DFT (LDA) predicts that Al5GaSe6 (Cm) has a ΔEf of -0.66 eV per atom. r2SCAN+SOC predicts that N6Ta3Y (P2_1/m, No. 11) has a ΔEf of -1.38 eV per atom. LAK gives CrGeO4 (I4_1md, No. 109) (remark: doubtful: it includes the strain energy of another functional's geometry) a ΔEf of -2.00 eV per atom. DFT (PBEsol) gives Rh5Pt3 (P4/mmm) a ΔEf of -0.02 eV per atom. MS0 predicts that AlGaSe4Tl2 (I-42m, No. 121) has a ΔEf of -0.67 eV per atom. rVV10 gives Hf3MnSc3Te2 (P-62m, No. 189) a ΔEf of -0.48 eV per atom. OFR2 gives Ba2Zr3O8 (C2/m) a ΔEf of -3.38 eV per atom. DFT (LDA) predicts that CoNi5Pd2 (R3m, No. 160) (remark: doubtful: it includes the strain energy of another functional's geometry) has a ΔEf of 0.10 eV per atom. hybrid DFT (HSE06) predicts that Cu8Pt2Rh (C2/m, No. 12) (remark: doubtful: it includes the strain energy of another functional's geometry) has a ΔEf of -0.08 eV per atom. DFT (r2SCAN) predicts that Al2Ga2InN5 (I4mm, No. 107) has a ΔEf of -0.51 eV per atom. DFT (r2SCAN) gives Co3Pt4W2 (C2/m, No. 12) (remark: doubtful) a ΔEf of -0.16 eV per atom. MS1 predicts that Au3InSn (Pmmn, No. 59) (remark: doubtful: it includes the strain energy of another functional's geometry) has a ΔEf of -0.20 eV per atom. hybrid DFT (HSE06) gives CaCs2S2Se2Zn2 (C2/m, No. 12) a ΔEf of -1.36 eV per atom. hybrid DFT (HSE06) gives CdF4Ni (Cmmm, No. 65) a ΔEf of -2.38 eV per atom. hybrid DFT (HSE06) gives Ag5Sn (C2/m, No. 12) (remark: doubtful: it includes the strain energy of another functional's geometry) a ΔEf of -0.01 eV per atom. DFT (r2SCAN) gives As3PSi2Zn2 (C2, No. 5) (remark: doubtful: it includes the strain energy of another functional's geometry) a ΔEf of -0.31 eV per atom. r2SCAN+SOC predicts that BiTe2Y3 (C2/m, No. 12) (remark: doubtful: it includes the strain energy of another functional's geometry) has a ΔEf of -1.41 eV per atom. SOGGA predicts that ScW (P4/nmm) (remark: doubtful: it includes the strain energy of another functional's geometry) has a ΔEf of 0.14 eV per atom. hybrid DFT (HSE06) gives Br3ClLi8O2 (Amm2, No. 38) a ΔEf of -1.83 eV per atom. DFT (r2SCAN) gives Al2MnV (F-43m, No. 216) a ΔEf of -0.21 eV per atom. rVV10 predicts that MgPd2Zr (Fm-3m, No. 225) (remark: doubtful: it includes the strain energy of another functional's geometry) has a ΔEf of -0.68 eV per atom. DFT (r2SCAN) gives C2NbTi (P4/mmm, No. 123) a ΔEf of -0.90 eV per atom. hybrid DFT (HSE06) gives AgCNO (R-3, No. 148) a ΔEf of 0.38 eV per atom. optPBE-vdW gives CmCl3 (P6_3/m, No. 176) (remark: doubtful: it includes the strain energy of another functional's geometry) a ΔEf of -2.42 eV per atom. hybrid DFT (HSE06) predicts that BaAsP2 (P-1) has a ΔEf of -0.76 eV per atom. SevenNet-l3i5 (machine-learned potential) gives BiGaHf2Ni2 (I-42d, No. 122) a ΔEf of -0.47 eV per atom. In the lab, TiAl3 (I4/mmm) shows a formation enthalpy of -0.369 eV/atom. DFT (PBEsol) predicts that L12 titanium trialuminide has a ΔEf of -0.38 eV per atom. DFT (LDA) gives Cu2Sb3 (R-3c, No. 167) a ΔEf of 0.17 eV per atom. SevenNet-l3i5 (machine-learned potential) gives a two-dimensional (2D) nanosheet of SeTa2 (P4/nmm, No. 129) (1-layer slab) (remark: doubtful: it includes the strain energy of another functional's geometry) a ΔEf of -0.45 eV per atom. DFT (PBEsol) predicts that PS2Sc4Se (Imma, No. 74) has a ΔEf of -1.82 eV per atom. DFT (r2SCAN) predicts that Zr6RuInSi (P-6) has a ΔEf of -0.50 eV per atom. PET-MAD-S 1.6+D3(BJ) (machine-learned potential) predicts that BrPoSb (P3m1, No. 156) has a ΔEf of -0.44 eV per atom.